Computed values

| crystal | system | functional | remark | result |
|---|---|---|---|---|
| substrate-free HfO2 film 2 cation layers thick, cut parallel to the (-111) plane of the monoclinic P21/c crystal | with 4 H2O taken up on each face per 44 Å² cell | one-shot HSE06 on r²SCAN+rVV10 orbitals and geometries | this method missed its lab check; some molecules are loosely bound and turn easily; sensitive to the arrangement of H; the k-mesh can miss a band edge | ionisation energy from the bulk band edge (mean of both faces) 6.09 eV |
| a free-standing (010) film of 6 cation layers cut from monoclinic (P21/c) Hf0.5Zr0.5O2 | Hf and Zr in alternate planes, with 2 H2O taken up on each face per 27 Å² cell | HSE06 on r²SCAN+rVV10 geometries | not checked against measurements; sensitive to the arrangement of H; the k-mesh can miss a band edge | IP (average of both sides) 6.82 eV; mean of the top- and bottom-surface EAs 1.33 eV; calculated band-gap energy (counting any surface states) 5.49 eV |
| substrate-free ZrO2 film 6 cation layers thick, cut parallel to the (010) plane of the monoclinic P21/c crystal | with 1 × (O replaced by 2 Cl) on each face per 27 Å² cell | r²SCAN+rVV10 | not checked against measurements; the k-mesh can miss a band edge | IP (average of both sides) 7.89 eV; mean of the top- and bottom-surface EAs 4.45 eV; calculated band-gap energy (counting any surface states) 3.44 eV |